Simulation summary

BeGaGeNi₂ in P3m1 by PBEsol -> density 7.32 g/cm³, electronic density of states at the Fermi level N(E_F) 0.26 per eV per atom
CoS₂Tl in R-3m by PBE -> density 7.09 g/cm³, cohesive energy E_c 3.61 eV/atom, electronic density of states at the Fermi level N(E_F) 0.58 per eV per atom
BaCo₂Ge₂ in I4/mmm by r2SCAN -> density 6.59 g/cm³, signed distance to the hull of all other phases (positive above) 53 meV per atom, cohesive energy E_c 4.18 eV/atom, electronic density of states at the Fermi level N(E_F) 0.29 per eV per atom
K2HgF6 in Fm-3m by r2SCAN -> density 4.38 g/cm³, signed distance to the hull of all other phases (positive above) 34 meV per atom, cohesive energy E_c 2.79 eV/atom
BaTe₂Tl₂ in R-3m by r²SCAN+rVV10 -> density 6.97 g/cm³, signed distance to the hull of all other phases (positive above) 19 meV per atom, cohesive energy E_c 3.42 eV/atom
Fe2ScVO6 in R3 by r²SCAN+U -> density 4.74 g/cm³
Cu₃F₁₃Zr in Cm by r2SCAN -> density 3.78 g/cm³, signed distance to the hull of all other phases (positive above) 63 meV per atom, cohesive energy E_c 3.99 eV/atom
kesterite Cu₂S₄SnZn by PBE -> density 4.46 g/cm³, signed distance to the hull of all other phases (positive above) 5 meV per atom, cohesive energy E_c 3.41 eV/atom, electronic density of states at the Fermi level N(E_F) 0.00 per eV per atom [observed: density 4.6 g/cm³ (kesterite, X-ray density from cell and atomic weights, approximate)]
Lu2BiO2 in I4/mmm by r2SCAN -> density 10.33 g/cm³, signed distance to the hull of all other phases (positive above) -50 meV per atom, cohesive energy E_c 6.19 eV/atom, electronic density of states at the Fermi level N(E_F) 0.11 per eV per atom
HoS₂ in P2₁/c by PBE -> density 6.37 g/cm³, signed distance to the hull of all other phases (positive above) 28 meV per atom
Cl₄Cs₂Hg in P2₁/m by r²SCAN+rVV10 -> density 4.25 g/cm³, signed distance to the hull of all other phases (positive above) 19 meV per atom, cohesive energy E_c 2.80 eV/atom
Ga₂InTh₂ in P4/mbm by r2SCAN -> density 9.60 g/cm³, signed distance to the hull of all other phases (positive above) 5 meV per atom, cohesive energy E_c 4.60 eV/atom, electronic density of states at the Fermi level N(E_F) 0.40 per eV per atom
BaCs₂I₆Sr in C2/m by r²SCAN+rVV10 -> density 4.28 g/cm³, signed distance to the hull of all other phases (positive above) 26 meV per atom, cohesive energy E_c 3.37 eV/atom
Co₃FeS₄ in P-42m by r2SCAN -> density 4.18 g/cm³, signed distance to the hull of all other phases (positive above) 91 meV per atom, cohesive energy E_c 4.26 eV/atom, electronic density of states at the Fermi level N(E_F) 0.18 per eV per atom
Cs2LiFe(CN)6 in Fm-3m by r2SCAN -> density 2.76 g/cm³, signed distance to the hull of all other phases (positive above) 115 meV per atom, cohesive energy E_c 5.33 eV/atom
ordered Ba₀.₅Sr₀.₅Te₂ in I422 by PBEsol -> density 5.75 g/cm³
Al₆La₂Ni₉Zn₂ in R-3m by r2SCAN -> density 6.76 g/cm³, cohesive energy E_c 4.41 eV/atom, electronic density of states at the Fermi level N(E_F) 0.41 per eV per atom
CeF₄LaTe in P6₃mc by r²SCAN+U -> density 6.39 g/cm³, signed distance to the hull of all other phases (positive above) -9 meV per atom
BrITl in I4/mmm by r²SCAN+rVV10 -> density 5.96 g/cm³, cohesive energy E_c 2.39 eV/atom
La₂O₆PbRe in C2, treated as non-magnetic by r2SCAN -> density 7.52 g/cm³, cohesive energy E_c 6.10 eV/atom
Cs2Cr3ThO12 in R3 by PBEsol -> density 4.58 g/cm³
NiWO4 in P2/c by r2SCAN -> density 8.00 g/cm³
UCoH in Cmcm, no spin by r2SCAN -> density 13.42 g/cm³, cohesive energy E_c 4.18 eV/atom, electronic density of states at the Fermi level N(E_F) 0.921 per eV per atom
LiBeBN2 in Cmme by r2SCAN -> density 1.84 g/cm³, signed distance to the hull of all other phases (positive above) 81 meV per atom, cohesive energy E_c 5.31 eV/atom
PtTl₂ in I4/mcm by r2SCAN -> density 14.80 g/cm³, cohesive energy E_c 3.39 eV/atom, electronic density of states at the Fermi level N(E_F) 0.362 per eV per atom
CInW₂ in P6₃/mmc by r2SCAN -> density 14.25 g/cm³, cohesive energy E_c 6.18 eV/atom, electronic density of states at the Fermi level N(E_F) 0.873 per eV per atom
Cl₃Sr₂ in P4₂/mcm, treated as non-magnetic by r2SCAN -> density 2.80 g/cm³, cohesive energy E_c 3.98 eV/atom
Ga₂Hf₆Ni in P-62m by r2SCAN -> density 12.21 g/cm³, signed distance to the hull of all other phases (positive above) -3 meV per atom, cohesive energy E_c 5.81 eV/atom, electronic density of states at the Fermi level N(E_F) 0.86 per eV per atom
IrLaSb in P4/nmm, treated as non-magnetic by PBE -> density 10.24 g/cm³, cohesive energy E_c 5.45 eV/atom, electronic density of states at the Fermi level N(E_F) 1.30 per eV per atom
Fe₂O₃ in Ia-3 by r²SCAN+U -> density 5.07 g/cm³, signed distance to the hull of all other phases (positive above) 39 meV per atom [observed: Fe2O3 (hematite, R-3c): density 5.27 g/cm³ (298 K)]
B₄LuV in P6/mmm by r2SCAN -> density 8.07 g/cm³, cohesive energy E_c 6.42 eV/atom, electronic density of states at the Fermi level N(E_F) 0.204 per eV per atom
Zr3Ti2Sb3S in P63/mcm by r2SCAN -> density 7.18 g/cm³, signed distance to the hull of all other phases (positive above) 15 meV per atom, cohesive energy E_c 5.07 eV/atom, electronic density of states at the Fermi level N(E_F) 0.63 per eV per atom